DFT results

Formula	Symmetry	Case	Method	Remark	Result
rock-salt zirconium(IV) carbide	Fm-3m	r²SCAN geometry	r2SCAN	-	ballistic conductance per area (across the (001) plane) 0.219 ×10¹⁵ S/m²; ballistic conductance per area (across the (110) plane) 0.231 ×10¹⁵ S/m²; ballistic conductance per area (across the (111) plane) 0.241 ×10¹⁵ S/m²
gas-phase dissociative electron attachment e⁻ + nHexNH2 → NH2CH2CH2CH2CH2⁻ + C2H5	-	parent molecule: hexylamine	r²SCAN-D4//ωB97X-D3(BJ)	not checked against measurements	thermochemical threshold energy at 0 K 3.24 eV
the reaction cyclo[CCCH2CH2CCCH2CH]* + O* → cyclo[CCCH2CHCCCHCH2]* + OH* on Rh(211)	-	-	r²SCAN+rVV10//rev-vdW-DF2	the same calculation in rev-vdW-DF2 missed its lab check; the slab's lower magnetic state isn't used	activation barrier from the separately adsorbed reactants 1.44 eV
bare, unpassivated (-111) surface of the monoclinic polymorph of HfO2	-	W atom (bonded to 6 F, and to O of the surface) of intact adsorbed WF6, surface coverage 0.76 nm⁻²	r²SCAN ΔSCF on r²SCAN+rVV10 geometries	its lab check passed, but had no case like this; its calibration, in a metal, may not carry over; at best metastable, as a reacted form is lower; less sure, as electrons probably drifted into a level that the hole pulls down; functionals disagree widely; less sure for a transition metal in a compound	core-level W 4f7/2 binding energy (from the vacuum level of the adsorbate-free surface, calibrated to one measured line) 42.56 eV
alpha-quartz SiO2	P3221	Zn on Si's site, in its lowest form at each charge	r2SCAN	the supercell may bias an open shell's anisotropy; not checked against measurements	slope of the formation energy with tensile biaxial strain in the (001) plane (charge -1, Fermi level at the valence band top) -56 meV/%; slope of the formation energy with tensile strain under uniaxial stress along [100] (charge -1, Fermi level at the valence band top, minimum over orientations) -32 meV/%; slope of the formation energy with tensile strain under uniaxial stress along [100] (charge -1, Fermi level at the valence band top, maximum over orientations) -5 meV/%
reaction NbCp(CO)3* → NbCp(CO)2* + CO* on Si-terminated NbSi2(10-12)	-	-	harmonic transition-state theory on rev-vdW-DF2	this method missed its lab check on barriers; the surface itself rearranges; the barrier may be too low, as DFT didn't follow the whole path; the barrier may be far too high, as the path may not begin at the reactant's lowest pose; an earlier saddle may be higher	log10 of the forward rate constant in s⁻¹ (200 °C) 8.9; log10 of the forward rate constant in s⁻¹ (300 °C) 9.7; log10 of the forward rate constant in s⁻¹ (400 °C) 10.2
amorphous Si3N4 with 4.3 NH2 and 4.3 NH per nm²	-	RuO4 adsorbed on a full inhibitor layer of HCOOH (bound by HCOOH + NH2* → CHO2* + NH3; 4.3 per nm²), less one molecule per cell,, 1.16 nm² cell, gas at 10 Pa	transition-state theory on optB88-vdW//r²SCAN+rVV10	not checked against measurements; one patch of a glass that a learned potential made; the slab has a lower form; with estimated vibrations	log10 of the equilibrium fractional coverage by the intact molecule, ignoring reactions (250 °C) -5.5
gallium mononitride	-	O in an interstitial position (O_i), net charge 0 e	r2SCAN	-	Bader charge of N (one atom 1.5 Å from the defect's centre) -0.96 e; Bader charge of Ga (one atom 1.8 Å from the defect's centre) 1.68 e; Bader charge of Ga (one atom 1.9 Å from the defect's centre) 1.71 e; Bader charge of N (one atom 2.4 Å from the defect's centre) -1.60 e; Bader charge of Ga (mean over 2 atoms 2.7 Å from the defect's centre) 1.62 e; Bader charge of N (mean over 2 atoms 2.8 Å from the defect's centre) -1.60 e
amorphous In-Ga-Zn oxide (In:Ga:Zn = 2:2:1)	-	Ga atom (with a share of the trapped electrons; neighbours O at 1.87, 1.89 and 1.94 Å; nearest metal In at 2.65 Å; 4.68 Å from the defect) at interstitial H (charge -1; as a hydroxyl; nearest metals Ga at 2.3 Å, In at 2.5 Å, In at 2.7 Å, In at 2.9 Å and Zn at 3.2 Å)	r2SCAN	a learned potential made the glass; metals trap two of the electrons, and in HSE06 such forms are almost never as stable as charge +1	gain of s electrons in the atom's sphere (relative to the same atom without the defect) 0.09
aqueous cleavage of the Si-O bond of Si(CH2SiH3)(OH)2-OSiH3 (a cluster model of a low-k film or a silane's monolayer) by HF	-	3 additional explicit H₂O, etchant at 1 mol L⁻¹, alternative pathway (associative) rather than the lowest found	ωB97M-V/SMD//B3LYP-D4	this method missed its lab check	Gibbs energy barrier at 25 °C (largest rise from the reactants or any minimum reached first) 67.1 kJ/mol
zirconium oxide	P42/nmc	Mn incorporated on the Zr sublattice (Mn_Zr)	DD-RSH-CAM	this method missed its lab check on levels	emission width at 300 K (electron capture at charge -1) 0.93 eV
Si(100)-(2×1), with one H on each dimer atom	-	etch step (*Si)2(*SiH)Si(NH2) + HF(g) → (*Si)2SiF(NH2) + *SiH2 (HF breaking the Si-Si dimer bond), 1.18 nm² cell	transition-state theory on HSE06-D3(BJ)//r²SCAN+rVV10 with a ωB97M-V cluster correction	r2SCAN+rVV10 missed its lab check on barriers	log10 of the rate of crossing the barrier in s⁻¹ (from the gas at 1 Torr, per free site, 25 °C) -17.2; log10 of the rate of crossing the barrier in s⁻¹ (from the gas at 1 Torr, per free site, 250 °C) -8.5; log10 of the rate of crossing the barrier in s⁻¹ (from the gas at 1 Torr, per free site, 600 °C) -3.8; log10 of the rate constant of crossing the barrier in s⁻¹ (from the adsorbed state, 25 °C) -14.2; log10 of the rate constant of crossing the barrier in s⁻¹ (from the adsorbed state, 250 °C) -2.3; log10 of the rate constant of crossing the barrier in s⁻¹ (from the adsorbed state, 600 °C) 4.0
gas-phase dissociative ionization e⁻ + SiH3CH2SiH2Me → CH3SiH2CH2SiH2⁺ (rearranged) + H + 2 e⁻	-	parent molecule: 1,3-disilabutane	B2GP-PLYP-D3(BJ)//ωB97X-D3(BJ)	not checked against measurements	thermochemical threshold energy at 0 K 10.08 eV
N on O's site in amorphous In-Ga-Zn oxide (In:Ga:Zn = 5:1:6)	-	at an O site originally bonded to Ga at 1.82 Å, In at 2.15 Å, In at 2.16 Å, Fermi level at the conduction band minimum, against ½N2 and ½O2	HSE06	a learned potential made the glass; not checked against measurements, and a related check on crystals missed; one site in one model; may include the glass's own relaxation	formation energy (charge +1) 4.54 eV; formation energy (charge -1) 4.22 eV
amorphous In-Zn mixed oxide with a molar In-to-Zn ratio of 2:1	-	In atom (bonded to 4 O at 2.06 to 2.16 Å), pristine, quenched model 1	LAK on r²SCAN geometries	such values missed their lab check, which had only other elements; a learned potential made the glass	quadrupole coupling C_Q of ¹¹⁵In -341 MHz
Ni2Al3	P-3m1	vacancy on the Al sublattice (V_Al)	RPBE	the same calculation in r2SCAN missed its lab check on diffusion in compounds	migration barrier (in the basal plane) 0.62 eV; activation energy of diffusion, formation plus migration (in the basal plane, stoichiometric crystal at 300 °C) 3.21 eV; migration barrier counted from the lowest metastable state on its path (in the basal plane) 0.53 eV; migration barrier (along c) 0.91 eV; activation energy of diffusion, formation plus migration (along c, stoichiometric crystal at 300 °C) 3.50 eV
Fe_i (intralayer) in free-standing monolayer 2H-MoTe2	-	-	HSE06	such sites, shapes and spins missed their lab check	Bader charge of the Fe atom (charge -2) 0.50 e
antiparallel bilayer of HfSe2 on GaSe with its upper layer shifted 5/6 of the cell's long diagonal from AbbA AcB stacking	-	sites lettered from the bottom, anions in capitals, strained to a common lattice, AbbA BaC is at 1/3	r²SCAN+rVV10	not checked against measurements	energy relative to AbbA BaC stacking 35.63 meV per unit cell; interlayer spacing between the facing atomic planes 3.564 Å; electrostatic potential step (vacuum above minus below) -81.9 mV
fluorine incorporated in place of oxygen in an amorphous oxide of In, Ga and Zn in the atomic ratio 3:2:1	-	first shell of the O site before the defect is introduced: Ga at 2.00 Å, In at 2.15, 2.17 and 2.23 Å	HSE06 (relaxed in HSE06)	a learned potential made the glass; not checked against measurements; one site in one model; includes a lasting rearrangement of the glass	transition level below conduction band (+1/-1) -0.68 eV
fluorinated β-Ga2O3(010) with 11.6×10¹⁴ F/cm²	-	reaction Ga* + pyridine(g) → Ga(py)* (py = pyridine) at a top Ga atom (originally bonded to 3 F and 2 O), surface unit cell of 1.37 nm²	ωB97M-V//r²SCAN+rVV10	not checked against measurements; the surface is metastable, as it has a lower form	reaction energy of the ligand's uptake -2.12 eV
reaction HfCl4(AsH3)⁺(g) → HfCl4(g) + AsH3⁺(g)	-	-	ωB97M-V//ωB97X-D3(BJ)	not checked against measurements	dissociation energy at 0 K 0.43 eV
bare Cu(111)	-	inhibitor layer of 3-hexyne (bound by hexyne → C6H9* + ½ H2), 1.48 nm² cell	RPBE//r²SCAN+rVV10	r2SCAN+rVV10 missed its lab check on layers' densities and losses	saturation coverage (until sites run out or further molecules gain over 0.7 eV less than the first) 2.0 molecules per nm²
gaseous Ge(OEt)2	-	-	PBE0-D3(BJ)	-	dipole moment 1.47 D; HOMO energy -7.41 eV; calculated HOMO-LUMO gap 5.90 eV; zero-point energy 369.3 kJ/mol; standard entropy at 298 K 414 J/(mol K); harmonic wavenumber of the strongest infrared band 1095 cm-1
indium gallium zinc oxide	P2/m	vacancy–Al defect pair (V_O–Al_Zn), cation-ordered model, O sublattice site surrounded by 2 Ga + 2 Zn at 2.03 Å on average, spin moment 1 μB at charge +2 and 0 μB at charge +1, higher-energy local minimum at charge +2	HSE06	one charge is never the lowest (negative U); the pair isn't bound at some charges	transition level above valence band (+2/+1) 1.58 eV; transition level below conduction band (+2/+1) 1.44 eV
polar orthorhombic (Pca21) HfO2 with Ti on 6.25% of the cation sites	-	(111) film at +2% biaxial strain, one quasi-random Hf30Ti2O64 cell, uniform polarization reversal with the polar and spacer layers swapping roles	r2SCAN	not checked against measurements	switching barrier 21.6 meV per formula unit; energy of the reversed state relative to the start, with the dopants left in place 0.0 meV per formula unit; spontaneous polarization (half the charge switched along c) 41.8 μC/cm²
aqueous speciation reaction [Hf(OH)4(H2O)2] + NH3 = [Hf(NH3)(OH)4(H2O)] + H2O	-	-	LC-ωPBE-D3(BJ)/SMD//B3LYP-D4 with no outer waters	not checked against measurements, and ωB97M-V/SMD's mean absolute error on binding constants is 8.1 log units	log10 of the equilibrium constant at 25 °C 3.7
the gas-phase dissociation TaCl4(dmp) → TaCl4 + dmp	-	dmp: 3-dimethylaminopropyl	r²SCAN-D4//ωB97X-D3(BJ)	not checked against measurements	bond dissociation energy at 0 K 3.02 eV
R3m InGaZnO4 with Nb substituted for 6.25% of the Ga atoms (7.7×10²⁰ cm⁻³)	-	Ga and Zn on separate crystal planes, periodically arranged neutral dopants, cell fixed to the undoped r2SCAN one, site point group m, spin-orbit interaction omitted	LAK on r²SCAN geometries	not checked against measurements; another form is close in energy, and other methods may prefer it	Fermi level above the conduction band edge 0.942 eV
single gas-phase pair of neutral Sc and Rh atoms	-	lowest-energy electronic solution found, vs. two non-interacting atoms	scalar-relativistic LDA	not checked against measurements	interaction energy (0.25 Å apart) 9757.6 eV; interaction energy (0.3 Å apart) 6498.7 eV; interaction energy (0.35 Å apart) 4360.6 eV; interaction energy (0.4 Å apart) 3037.7 eV; interaction energy (0.45 Å apart) 2184.9 eV; interaction energy (0.5 Å apart) 1609.0 eV
Ti_2 on θ-TaN(0001) terminated by 1 ML NH at the next N sites	-	most stable structure found, including reactions with the surface	PBEsol	it reacts with the surface, and a lower structure may well be missing; an idealized termination	shortest Ti-Ti distance within the cluster 2.61 Å; shortest distance to a surface N atom 1.86 Å; net Bader charge on the cluster 3.31 e; net Hirshfeld spin moment on the cluster 0.0 μB; adhesion energy against the free cluster frozen in this shape (positive if bound) 11.48 eV
regular near-interfacial C-C bond in SiO2-on-4H-SiC model 4 (polar basal planes)	-	1.1 Å into the 4H-SiC from interface 1, the Si face, (0001), of 4H-SiC against SiO2, total charge +1, reaction: among the atoms of C-H-C, a step that breaks C-H and forms C-C and O-H	r²SCAN + harmonic transition-state theory	one path at one site in one model; a more direct path may be much lower; the products have a lower arrangement; only H's modes are counted; no tunnelling; not checked against measurements	kinetic isotope effect on the reverse rate, hydrogen over deuterium (at 125 °C) 3.7; kinetic isotope effect on the reverse rate, hydrogen over deuterium (at 400 °C) 2.2
gas-phase reaction SiMe(NMe2)3 + HF → SiMeF(NMe2)2 + HNMe2	-	-	ωB97M-V//PBE0-D3(BJ)	not checked against measurements; the barrier from the reactants' complex may be much higher	activation enthalpy at 298 K (one step, from separated reactants) 16.2 kJ/mol; Gibbs energy of activation at 298 K and 1 bar (one step, from separated reactants) 65 kJ/mol; Gibbs energy of activation at 500 K and 1 bar (one step, from separated reactants) 97 kJ/mol; Gibbs energy of activation at 700 K and 1 bar (one step, from separated reactants) 130 kJ/mol